cubic BN, (V_N–Si_B) defect complex, lowest-energy configuration for each charge state
functional: DD-r2SCAN
remark: not checked against measurements
transition level above valence band (+2/+1): 2.94 eV
pressure coefficient of the transition level's height above the valence band (+2/+1): -8 meV/GPa
pressure coefficient of the transition level's depth below the conduction band (+2/+1): 12 meV/GPa

GaAlSb2 in P-4m2, Ca_Ga, alloy with an ordered atomic arrangement
functional: r2SCAN+rVV10 with HSE06 band edges + a hydrogenic model with r2SCAN's band mass
remark: spin-orbit coupling matters here, and is left out; this method missed its lab check
transition level above valence band (0/-1): 0.02 eV
transition level below conduction band (0/-1): 1.07 eV

bixbyite In2O3, (W_In–N_O) defect complex, lowest-energy configuration for each charge state
functional: DD-r2SCAN
remark: the pair may not be bound; not checked against measurements
transition level above valence band (+4/+2): 0.85 eV
pressure coefficient of the transition level's height above the valence band (+4/+2): -30 meV/GPa
pressure coefficient of the transition level's depth below the conduction band (+4/+2): 65 meV/GPa

GaN, (V_Ga–Be_Ga) defect complex, spin state with total moment 2 μB for defect charge -2 and 1 μB for defect charge -3
functional: DD-r2SCAN
remark: the pair isn't bound at some charges
transition level above valence band (-2/-3): 2.45 eV
transition level below conduction band (-2/-3): 1.24 eV

alpha-quartz SiO2 in P3_221, (F_O–Al_Si) defect complex, lowest-energy configuration for each charge state
functional: DD-r2SCAN
remark: the pair may not be bound; its two charges lie on unlike sites or axes; not checked against measurements
transition level above valence band (0/-2): 8.62 eV
pressure coefficient of the transition level's height above the valence band (0/-2): 9 meV/GPa
pressure coefficient of the transition level's depth below the conduction band (0/-2): 120 meV/GPa

C-type Dy2O3, Cd_Dy, Wyckoff 8a site, 6-fold coordinated by O, mean neighbour distance 2.28 Å
functional: DD-RSH-CAM
remark: a charge may not be stable; the host's gap may be too wide; this method missed its lab check; 4f levels left out
transition level above valence band (-1/-3): 6.52 eV
transition level below conduction band (-1/-3): 0.21 eV

4H-SiC in P6_3mc, Ru_i, spin magnetic moments of 1 and 0 μB in charge states +1 and 0, respectively, metastable in charge state 0
functional: HSE06
remark: one charge is never the lowest (negative U)
transition level above valence band (+1/0): 2.61 eV
transition level below conduction band (+1/0): 0.53 eV

ScAl7N8 in Cm, Pt_i, alloy with an ordered atomic arrangement
functional: r2SCAN with HSE06 band edges
remark: a lower state may be missing; not converged with the cell's size; spin-orbit coupling matters here, and is left out; less sure for a partly filled d or f shell; the host's gap may be too narrow
transition level above valence band (+1/0): 1.53 eV
transition level below conduction band (+1/0): 3.81 eV
transition level above valence band (0/-2): 5.04 eV
transition level below conduction band (0/-2): 0.31 eV

cubic Y2O3, Zn_Y, yttrium site having 6 oxygen neighbours, mean distance 2.28 Å, excess of spin-up over spin-down worth 1 μB at charge -2 and 0 μB at charge -3
functional: DD-r2SCAN
remark: it has rearranged away from the named sites; one charge is never the lowest (negative U)
transition level above valence band (-2/-3): 6.00 eV
transition level below conduction band (-2/-3): 0.82 eV

an extra Ge atom in amorphous Si4O5N2, mean over cells' lowest sites
functional: DD-PBE0 on r2SCAN geometries
remark: not checked against measurements; a learned potential made the glass
transition level above valence band (+2/0): 3.33 eV

an extra In atom in amorphous HfO2, mean over cells' lowest sites
functional: r²SCAN
remark: not checked against measurements; a learned potential made the glass; charge or spin leaves the guest in some cells
transition level above valence band (+1/0): 3.68 eV

monoclinic ZrO2, Ti_Zr, spin state with total moment 1 μB for defect charge +1 and 0 μB for defect charge 0
functional: HSE06
remark: the same atoms are lower as another defect; the host itself traps this carrier about as well
transition level above valence band (+1/0): 0.43 eV
transition level below conduction band (+1/0): 4.86 eV

HfZrO4 in Pc, C on O's site next to La on Zr's site, an ordered alloy, in its lowest form at each charge
functional: HSE06
remark: its two charges lie on unlike sites or axes; not checked against measurements
transition level above valence band (0/-1): 3.27 eV
pressure coefficient of the transition level's height above the valence band (0/-1): 4 meV/GPa
pressure coefficient of the transition level's depth below the conduction band (0/-1): 7 meV/GPa

ceria (CeO2) in Fm-3m, Cu on Ce's site
functional: DD-RSH-CAM
remark: less sure for a partly filled d or f shell; r2SCAN misplaces the host's 4f levels; an unsure finite-size correction; this method missed its lab check
transition level above valence band (+5/+4): 0.70 eV
transition level below conduction band (+5/+4): 4.44 eV

ZrSiO4 in I4_1/amd, Pd_Si
functional: r2SCAN with HSE06 band edges
remark: less sure for a partly filled d or f shell; an unsure finite-size correction; the host's gap may be too narrow
transition level above valence band (-3/-4): 5.31 eV
transition level below conduction band (-3/-4): 1.14 eV

AlN, (V_N–Si_Al) defect complex, spin state with total moment 1 μB for defect charge +1 and 0 μB for defect charge 0
functional: HSE06
transition level above valence band (+1/0): 3.69 eV
transition level below conduction band (+1/0): 1.90 eV

monoclinic HfO2, (Sn_Hf–Mg_Hf) defect complex, lowest-energy configuration for each charge state
functional: DD-r2SCAN
remark: its two charges lie on unlike sites or axes; not checked against measurements
transition level above valence band (0/-2): 1.80 eV
pressure coefficient of the transition level's height above the valence band (0/-2): 12 meV/GPa
pressure coefficient of the transition level's depth below the conduction band (0/-2): -4 meV/GPa

beta-Ga2O3 in C2/m, (Ga_i–N_O) defect complex, lowest-energy configuration for each charge state
functional: r²SCAN
remark: its two charges lie on unlike sites or axes; one charge would lose its carrier to a band; not checked against measurements
transition level above valence band (+2/0): 3.21 eV
pressure coefficient of the transition level's height above the valence band (+2/0): 16 meV/GPa
pressure coefficient of the transition level's depth below the conduction band (+2/0): 30 meV/GPa

Ga7AlAs8 in F-43m, W_Al, alloy with an ordered atomic arrangement
functional: G0W0 from r2SCAN + r2SCAN relaxation energies
remark: spin-orbit coupling matters here, and is left out; less sure for a partly filled d or f shell; not converged with the cell's size; not checked against measurements
transition level above valence band (0/-1): 1.43 eV

alpha-Al2O3, As_O
functional: G0W0 from r2SCAN + r2SCAN relaxation energies
remark: an unsure finite-size correction; the host's gap may be too narrow; not converged with the cell's size; not checked against measurements
transition level above valence band (+5/+4): 2.85 eV
transition level above valence band (+4/+3): 3.59 eV

alpha-BeO, Er_Be
functional: G0W0 from r2SCAN + r2SCAN relaxation energies
remark: a charge may not be stable; the host's gap may be too narrow; not converged with the cell's size; not checked against measurements; 4f levels left out
transition level above valence band (-1/-2): 9.59 eV

B-Nb2O5 in C2/c, interstitial Ag
functional: G0W0 from r2SCAN + r2SCAN relaxation energies
remark: a lower state may be missing; less sure for a partly filled d or f shell; a charge may not be stable; the host's gap is unsure; not converged with the cell's size; not checked against measurements
transition level above valence band (+3/+2): 1.08 eV
transition level above valence band (+2/+1): 1.15 eV

stibnite Sb2S3 in Pnma, interstitial Zn
functional: DD-RSH-CAM
remark: a lower state may be missing; this method missed its lab check
transition level above valence band (+2/0): 1.12 eV
transition level below conduction band (+2/0): 0.69 eV

manganese interstitial in amorphous Al2O3, mean of per-cell minimum-energy sites
functional: HSE06 on r2SCAN geometries
remark: not checked against measurements; a learned potential made the glass; an electronic state is unsure
transition level above valence band (+2/0): 4.47 eV